Formula	System	Method	Remark	E_seg^FS, interstitial solute from bulk WSi₂ to the TaN fracture surface (negative = bound) [eV]
B occupying an interstitial site at the coincidence-site-lattice (CSL) interface of tetragonal WSi₂(110) and WC-structured TaN(0001) with Ta termination	A = 0.71 nm² per solute, coincidence lattice of 4:9 surface meshes, azimuthal rotation 0.2°, TaN strained by 3.1% and 2.3%	r²SCAN	not checked against measurements; an idealized interface, with no sites tried inside the TaN; the host has moments that may be an artifact; the conductor would break within itself first	-3.19